First-principles data

Q: What does HSE06 ΔSCF on r²SCAN+rVV10 geometries give for a Cl atom (bonded to Ta; Cl-Ta 2.29 Å; one of 2 alike) of intact adsorbed TaCl5 on surface-fluorinated (1̄11)-oriented monoclinic HfO₂ (fluorine areal density 18.3 nm⁻²) (adsorbed at a surface density of 0.76 × 10¹⁴ per cm²) (remark: its lab check passed, but had no case like this; the surface is metastable, as it has a lower form; partly dissociated, with a bond stretched by over 18%; a bond of the surface opens)?
A: The Cl 2p3/2 binding energy (referenced to the vacuum level of the adsorbate-free surface, calibrated to one measured line) is 205.94 eV.

Q: What does DFT (PBEsol) give for adsorbed atomic C on the (110) surface of NiAl (Pm-3m) (unreconstructed, with the step along [1-11], on the vicinal (5 4 -1) surface with terraces 10.5 Å wide, one C per 9.9 Å of step, with C in the terrace's middle, bonded to 2 Ni of the terrace and 2 Al of the terrace)?
A: The height relative to the unrelaxed terrace is 0.44 Å and the minimum C-Ni distance is 1.80 Å.

Q: What does transition-state theory with Eckart tunneling on CCSD(T)//ωB97X-D3(BJ) give for gas-phase ligand exchange between AlH(CH₃)₂ and SiH(CH₃)₃ to form AlH₂(CH₃) and Si(CH₃)₄ (remark: not checked against measurements)?
A: The log10 k_HPL at 100 °C (k in cm³/molecule/s) is -28.8, the log10 k_HPL at 200 °C (k in cm³/molecule/s) is -25.9, the log10 k_HPL at 300 °C (k in cm³/molecule/s) is -24.0 and the log10 k_HPL at 400 °C (k in cm³/molecule/s) is -22.6.

Q: What does r²SCAN+rVV10 give for the etch step CF3I(g) → CF3 (on 1 O and 1 Ti) + I (on 1 Ti) (CF3I breaking its C-I bond) on clean anatase TiO₂(101) surface (supercell cross-section 1.16 nm²)?
A: The change in outward dipole moment per cell from the initial surface to the adsorbed products is -0.40 e Å.

Task: estimate the r²SCAN + T-matrix and Boltzmann transport result for the point defect Rh_Ga in beta-Ga₂O₃ (octahedral Ga site, neutral charge state, defect concentration 1 × 10²⁰ cm⁻³, T = 300 K, RTA) (remark: this method missed its lab check).
Answer: phonon frequency at 50% cumulative lattice thermal conductivity 2.3 THz and phonon mean free path Λ corresponding to a normalized cumulative thermal conductivity of 50% 83 nm

Task: estimate the HSE06 ΔSCF on r²SCAN geometries result for a Zn atom (with a share of the trapped electrons; neighbours O at 2.00, 2.09 and 2.14 Å; nearest metal Zn at 2.47 Å; 1.85 Å from the defect) at an O vacancy holding one H (charge -1; as H on metal; the missing O was bonded to 1 In and 3 Zn; nearest metals Zn at 1.5 Å, Zn at 1.9 Å, In at 2.2 Å, Zn at 2.7 Å and Zn at 2.9 Å) in non-crystalline In-Zn oxide of metal composition In:Zn = 1:3 (remark: not checked against measurements; a learned potential made the glass; it may ionize in a larger cell; metals trap two of the electrons, and in HSE06 such forms are almost never as stable as charge +1; without the cell's charged background, about 0.2 eV higher per unit of positive charge).
Answer: Zn 2p XPS binding energy shift vs. the mean over Zn atoms in the defect-free film 0.08 eV

Q: What does LAK with a full core hole on r²SCAN geometries give for an O atom (neighbours Zn at 1.88 Å (which has 4 O), Zn at 1.91 Å (3 O), Zn at 1.93 Å (4 O)) in amorphous Ga-Zn oxide (Ga:Zn = 1:2) (defect-free, quenched sample 4, 1 eV broadening, energy scale calibrated to ZnO's measured peak) (remark: not checked against measurements; a learned potential made the glass)?
A: The O K-edge σ_abs at peak 1 of 4 is 1.09 Mb, the O K-edge absorption cross section at the 2nd of 4 peaks is 0.42 Mb, the O K-edge XANES intensity at the top of peak 3 of 4 (as a cross section) is 0.45 Mb and the peak absorption cross section σ_peak at the oxygen K edge (4th peak out of 4) is 0.42 Mb.

Q: What does r²SCAN+rVV10//rev-vdW-DF2 give for the loss of one I atom from adsorbed MoO₂I₂ to the Mo(321) surface, leaving MoO₂I* and I*, at an iodine precoverage of 5.4 atoms per nm² (cell cross-section 1.11 nm^2) (remark: the same calculation in rev-vdW-DF2 missed its lab check on clean surfaces' barriers; the saddle has no imaginary mode on a rigid slab; the layer rearranges into a higher form than its reference, and a lower one may exist)?
A: The E_TS − E(gas-phase reactant) is -3.06 eV and the transition-state destabilization relative to the clean surface, both energies referenced to the gas (positive = less stable) is 4.58 eV.

Q: What does optB88-vdW//rev-vdW-DF2 give for BH₂Cl adsorbed on the Rh (100) facet (remark: the same calculation in rev-vdW-DF2 missed its lab check on binding energies; some starts fell apart, so it may be short-lived)?
A: The harmonic Gibbs free energy of adsorption at 10 Pa and 200 °C is -0.85 eV, the harmonic Gibbs free energy of adsorption at 10 Pa and 300 °C is -0.59 eV and the harmonic Gibbs free energy of adsorption at 10 Pa and 400 °C is -0.34 eV.

Q: What does DFT (PBEsol) give for the band of the antisymmetric deformation of SiH3 bonded to C (mixed with the umbrella of SiH3 bonded to C; 2 modes per cell) at the reacting site after the step SiH4(g) → SiH3* + H* (at the two atoms of one dimer (bare Si and bare C)) on silicon (001) (clean, 2x1 reconstruction) (supercell cross-section 2.4 nm²) (remark: not checked against measurements; another conformer than in r2SCAN+rVV10; the product may have lower forms; rough, from few k-points)?
A: The in-plane IR intensity per cell (x + y) is 130 km/mol.

Q: What does HSE06 on r²SCAN geometries give for a Ga atom (bonded to 4 O at 1.81 to 1.86 Å) in non-crystalline In-Ga oxide of metal composition In:Ga = 1:2 (undefected host, quenched structure no. 7) (remark: such values missed their lab check; a learned potential made the glass; the sign means little, as η is near 1)?
A: The ⁷¹Ga C_Q is 11.9 MHz.

Task: estimate the hybrid DFT (HSE06) result for an As dangling bond (backed by one As, one Ga and one In) with added O near the interface of Al2O3 on As-terminated In0.5Ga0.5As(001) (0.9 Å into the In0.5Ga0.5As from interface 1, the upper As-terminated (001) face of In0.5Ga0.5As against Al2O3) (remark: one site in one model; the passivant also bonds to other atoms).
Answer: integrated spin density in charge state +1 0.00 μ_B, O–As bond length, the shortest bond of the O atom, in charge state +1 1.704 Å and IAO charge on the oxygen atom (q = +1) -0.76 e

Task: estimate the LC-ωPBE-D3(BJ)/SMD//B3LYP-D4 with no outer waters result for the aqueous conversion of [Mn(SO4)(OH)(H2O)4]⁻ (distorted octahedral, sextet, ligand bound by 1 sulfuryl O) to [Mn(SO4)(OH)(H2O)2]⁻ (tetrahedral, sextet, ligand bound by 1 sulfuryl O) (balanced by liquid water; ligand, in any protonation state: sulfate) (remark: not checked against measurements).
Answer: ΔG⦵ at 25 °C -10.3 kJ/mol

Task: estimate the ωB97M-V/SMD//B3LYP-D4 result for the fourth intermediate in the aqueous cleavage of the Si-N bond of SiF2-NH in the ring SiF2NH(SiH2NH) (a cluster model of silicon nitride) by water (helped by H3PO4) (3 further explicit waters, etchant at 1 mol/L, associative path; at this point: adduct).
Answer: Si-N Wiberg bond order (bond to the leaving group) 0.64, partial charge on the central Si from IAO population analysis 1.84 e and IAO charge on the leaving N -1.20 e

Q: What does r²SCAN+rVV10 give for a regular Si-Ge bond near the interface of SiO2 on Ge(001) (0.2 Å into the amorphous SiO2 from interface 2, total charge 0, reaction: Si-Ge + HF → Si-F + H-Ge) (remark: one path at one site in one model; an end point may not be fully relaxed; not checked against measurements)?
A: The apparent activation energy relative to the separated neutral site and gas-phase HF is 0.93 eV and the final-state energy, E_FS, with the bare neutral site and HF in the gas phase as the energy zero is -0.83 eV.

Q: What does hybrid DFT (HSE06) give for an O-vacancy defect close to the Al₂O₃-on-InAs(001) interface (InAs termination: In) (4.5 Å into the amorphous Al2O3 from interface 2, the lower cation-terminated (001) face of InAs against Al2O3, at a site bonded to 3 Al) (remark: one site in one model; includes a wider rearrangement of the stack; a nearby site is lower; a lower state of another sort isn't counted; a lower structure may be missing; this method missed its lab check)?
A: The U_eff = E(q+1) + E(q−1) − 2E(q) at q = +1 is -2.44 eV.

Q: What does DFT (r2SCAN) give for CdTe (F-43m) with Sb on 6.25% of the Te sites (9.0×10²⁰ cm⁻³) (periodic array of neutral dopants, at the undoped r2SCAN+rVV10 lattice, no spin-orbit coupling) (remark: not checked against measurements)?
A: The free-hole count per dopant is 1.

Task: estimate the RPBE on r²SCAN geometries result for antimony hopping between interstitial positions in MoSi₂ (No. 139) (remark: not checked against measurements; may not be converged with the cell's size).
Answer: solution energy at the highest saddle point, relative to bulk Sb 9.98 eV

Q: What does r²SCAN+rVV10 give for the etch step (*O)3SiF + H2O(g) → (*O)2SiF(OH) + *OH (H2O breaking the Si-O back bond) on a-SiO₂ (4.1 F/nm²) (Si site with initial bond lengths Si-F 1.56 Å and Si-O 1.61, 1.62, 1.64 Å, breaking the 1.62 Å bond, 1.45 nm² cell) (remark: one edge is a state of the slab's back; one patch of a glass that a learned potential made; one site of one small amorphous model; the surface is metastable, as it has a lower form)?
A: The energy of the highest occupied state of the initial slab, referenced to vacuum is -8.84 eV and the lowest unoccupied level of the slab relative to the vacuum level before reaction is -2.35 eV.

Q: What does ωB97M-V//r²SCAN+rVV10 give for the reaction Cd* + F* + Zn(C2H5)2(g) → Cd(C2H5)* + ZnF(C2H5)(g) at a top Cd atom (originally bonded to 7 F) on CdF₂(111) facet (1.50 nm^2 surface supercell) (remark: not checked against measurements; a state may be metastable)?
A: The reaction energy of the ligand's uptake is 0.95 eV.

Task: estimate the DFT-LDA result for perovskite BaTiO3 with 1 Na for Ba and 1 F for O in 8 formula units (lowest arrangement found, stress-free, space group Cm, pseudocubic axes a ≤ b ≤ c) (remark: not checked against measurements; functionals give different space groups; includes local shifts around the defects).
Answer: avg. Ti polar shift ∥ a 0.055 Å, avg. Ti polar shift ∥ b 0.055 Å and average polar displacement of Ti along c 0.095 Å

Q: What does RPBE on rescaled r²SCAN geometries give for cleavage along the (111) plane of CuPd (No. 221) (split across an interplanar gap of 0.86 Å, exposing copper on one face and palladium on the opposite face) (remark: not checked against measurements)?
A: The relaxed work of separation W_sep in the 1×1 surface cell (both surfaces combined) is 2.80 J m-2, the rigid W_sep (both faces together, unrelaxed) is 2.92 J m-2 and the maximum traction under rigid separation (estimated at the r2SCAN peak-traction opening) is 18.4 GPa.

Task: estimate the harmonic transition-state theory on rev-vdW-DF2 result for the dissociation of adsorbed Ta(CH₃)(NH₃)Cl₂ to adsorbed Ta(NH₃)Cl₂ and CH₃ on N-terminated ε-TaN(101̄1) (remark: this method missed its lab check on barriers).
Answer: log10 k_fwd (s⁻¹) at 200 °C 7.3, log10 k_fwd (s⁻¹) at 300 °C 8.4 and log10 k_fwd (s⁻¹) at 400 °C 9.2

Task: estimate the r²SCAN+rVV10 result for the ligand transfer O* + TiF4 → O-TiF3* + F*, which hands F to a top Zr atom (originally bonded to 6 O) on bare monoclinic ZrO2(-111) (1.33 nm² cell).
Answer: difference in zero-point energy between the transition state and the adsorbed state (TS minus adsorbed) -0.03 eV, ZPE correction to the transition-state energy (vs. separated reactants) 0.03 eV, zero-point vibrational energy correction to the adsorption energy before reaction 0.06 eV and zero-point energy correction to the reaction energy, from separated reactants to product 0.05 eV

Task: estimate the CCSD(T)//ωB97X-D3(BJ) result for the gas-phase dissociative ionization e⁻ + SnH3(OSiMe3) → SnH3 + OSiMe3⁺ (rearranged) + 2 e⁻ (remark: not checked against measurements).
Answer: thermochemical onset at 0 K 10.19 eV

Q: What does RPBE//r²SCAN+rVV10 give for the reaction Y* + 3 F* + 3 Al(CH3)3(g) → Y(CH3)3(g) + 3 AlF(CH3)2(g) at the added Y atom (originally bonded to 6 F) on YF3(010) with one added YF3 unit (1.66 nm² cell) (remark: r2SCAN+rVV10 missed its lab check on which materials etch)?
A: The net reaction energy per atom removed is 3.80 eV.

Task: estimate the DFT (r2SCAN) result for zinc- and tin-codoped wurtzite GaN, with 25% and 25% of cation sites occupied, respectively (cell and ions relaxed to zero stress, single Ga₂₄Zn₁₂Sn₁₂N₄₈ SQS cell) (remark: not checked against measurements).
Answer: unit-cell edge length a 3.284 Å and unit-cell edge c 5.330 Å

Q: What does r²SCAN ΔSCF give for an O atom (neighbours Ga at 1.88 Å (which has 4 O), In at 2.18 Å (5 O), In at 2.25 Å (4 O), In at 2.34 Å (5 O); 2.6 Å from the defect) at an O vacancy (charge 0; the missing O was bonded to 3 In; nearest metals In at 1.9 Å, In at 2.0 Å, In at 2.6 Å, Ga at 2.7 Å and Ga at 3.2 Å) in amorphous indium gallium zinc oxide with an atomic ratio of In:Ga:Zn = 2:1:3 (remark: not checked against measurements; a learned potential made the glass)?
A: The O 1s XPS binding energy shift vs. the mean over O atoms in the defect-free film is -0.12 eV.

Q: What does PBEsol + Landauer transport give for Mo at the symmetric Σ9 (114)[11̄0] tilt GB in Ir (fcc) (on Ir sites, solute coverage 3.19 atoms/nm²) (remark: the same calculation in r2SCAN missed its lab check on pure metals' clean boundaries; a lower structure may exist; may not be converged)?
A: The increase in resistance-area product over the clean boundary is 0.148 fΩ m², the resistance-area product is 0.691 fΩ m², the mean electron reflection probability is 58.8 % and the specific Landauer conductance (per unit area) is 0.8508 ×10¹⁵ S/m².

Task: estimate the LAK on r²SCAN geometries result for a Zn atom (bonded to 4 O; 3.49 Å from the defect) at interstitial H (charge +1; as a hydroxyl; nearest metals Zn at 2.3 Å, Zn at 2.3 Å, Zn at 2.6 Å, Zn at 2.6 Å and Zn at 2.7 Å) in non-crystalline In-Zn oxide of metal composition In:Zn = 1:5 (remark: such values missed their lab check; a learned potential made the glass; the sign means little, as η is near 1).
Answer: ⁶⁷Zn quadrupole coupling C_Q (eQV_zz/h) -16.0 MHz

Q: What does harmonic transition-state theory on rev-vdW-DF2 give for the elementary step *NH₃ → *NH₂ + *H on the Si/Ti-terminated (131) facet of TiSi₂ (C54 structure, a < b < c) (remark: this method missed its lab check on barriers)?
A: The log10 k_fwd (s⁻¹) at 200 °C is 3.1, the log10 k_fwd (s⁻¹) at 300 °C is 4.7, the log10 k_fwd (s⁻¹) at 400 °C is 5.8, the log10 of the site-normalized backward rate constant in s⁻¹ at unit coverages, 300 °C is 6.0 and the reactive sticking coefficient at 300 °C (log10) is 0.0.

Task: estimate the ωB97M-V/SMD//B3LYP-D4 result for the Si(SiH₃)₂(OH)-H + H₂SO₅ reaction (aqueous Si-H oxidation, cluster model of Si) (3 additional explicit water molecules, 1 M preassociated etchant, stepwise oxidation) (remark: this method missed its lab check).
Answer: ΔG(separated reactants → reactant complex) at 25 °C 17.6 kJ/mol, Gibbs energy change at 25 °C on going from the separated reactants to transition state 1 (Si-O formation accompanied by 2 H transfers) 59.8 kJ/mol, Gibbs free energy change for forming the intermediate adduct from the separated reactants at 25 °C 36.5 kJ/mol, ΔG of TS2 relative to the separated reactants (H–O formation, Si–H and O–O cleavage, 2 H transfers, 25 °C) 119.4 kJ/mol and free energy of the product complex with respect to the isolated reactants at 25 °C -427.5 kJ/mol